Within r2SCAN+rVV10, Hf0.25Zr0.75O2:La (12.5 cat%) in the monoclinic P21/c phase with compensating V_O on 3.12% of sites (stress-free, one quasi-random Zr21Hf7La4O62 cell) is found to have a mean Born effective charge of La of 4.29 e, a mean Born effective charge of Zr of 5.21 e, a mean Born effective charge of Hf of 5.20 e and a mean Born effective charge of O of -2.63 e.